According to r2SCAN+rVV10, a Cl atom (bonded to Zr) of intact adsorbed ZrCl4 on a-HfO$_{2}$ with F coverage of 6.7 nm⁻² (coverage 0.84 per nm²) (remark: one small patch, and a learned potential made the glass; the surface is metastable, as it has a lower form; a bond of the surface opens) has a bond length Cl-Zr of 2.33 Å and a height above the adsorbate-free surface's top heavy atom of 2.0 Å.